Simulation summary

We ran Boltzmann equation in PET-MAD, on a structure that the potential relaxed and DFT didn't on Cs<sub>2</sub>TlBiTe<sub>3</sub> [P2<sub>1</sub>3, no. 198] (temperature: 300) and found that its mean lattice thermal conductivity at 300 K by the Boltzmann equation in a learned potential is 0.25 W/(m K), its lattice thermal conductivity in its best direction at 300 K by the Boltzmann equation in a learned potential is 0.25 W/(m K), its lattice thermal conductivity in its worst direction at 300 K by the Boltzmann equation in a learned potential is 0.25 W/(m K), its ratio of the best direction's lattice thermal conductivity to the worst's at 300 K by the Boltzmann equation in a learned potential is 1.00, its mean lattice thermal conductivity with one isotope of each element at 300 K by the Boltzmann equation in a learned potential is 0.25 W/(m K) and its mean width of the phonons, as a share of their frequency, at 300 K by the Boltzmann equation in a learned potential is 5.36 %. When NaBiSe<sub>2</sub> [I4<sub>1</sub>/amd, no. 141] is calculated with HSE06, the complexity factor of the electrons in HSE06 is 20.5, the electron mass in HSE06, in the lightest direction is 0.07 mₑ, the electron mass in HSE06, in the heaviest direction is 0.99 mₑ, the least vertical distance from the electrons' band to the next, near its edge, in HSE06 is 0.30 eV, the assured complexity factor of the electrons in HSE06 is 20.5 and the assured density-of-states mass of the electrons in HSE06 is 0.74 mₑ.